Computed values

Within r²SCAN, Zr₂Sb (Pnma) is found to have a formation energy of -0.74 eV per atom.
Within r²SCAN+U, SrCu3Zr4O12 (Im-3) is found to have a formation energy of -2.84 eV per atom.
Within r²SCAN, Sr2HgIrO6 (R-3) is found to have a formation energy of -1.69 eV per atom.
Pr3Os4Ge13 (Pm-3n) was studied in r²SCAN, where its formation energy equals -0.31 eV per atom.
Within r²SCAN+rVV10, HgCaK₂Br₆ (R3) is found to have a formation energy of -1.62 eV per atom.
Within r²SCAN+U+rVV10, VCaKCl₆ (P3̄1c) is found to have a formation energy of -2.07 eV per atom.
Within r²SCAN+U+rVV10, VCdCsCl₆ (C2) is found to have a formation energy of -1.63 eV per atom.
Rb2SrCr3H12 (R-3m) was studied in r²SCAN, where its formation energy equals -0.24 eV per atom.
L12 Rh₃Zr was studied in r²SCAN, where its formation energy equals -0.74 eV per atom.
Within r²SCAN, InRu₅Zr₂B₂ (P4/mbm) is found to have a formation energy of -0.58 eV per atom.
Within r²SCAN, GaMg₃Sr₂ (R3̄m) is found to have a formation energy of -0.19 eV per atom.
Within r²SCAN+U, NiCu₂O₂ (C2/c) is found to have a formation energy of -0.66 eV per atom.
Within r²SCAN+rVV10, Bi₃TiLa (Pbcm) is found to have a formation energy of -0.66 eV per atom.
Within r²SCAN, Pt₂SrBa₃O₉ (P3̄m1) is found to have a formation energy of -1.95 eV per atom.
Al₃FeHf₂ (R3̄m) was studied in r²SCAN, where its formation energy equals -0.46 eV per atom.
AuNiFe₂N (P4/mmm) was studied in r²SCAN, where its formation energy equals -0.10 eV per atom.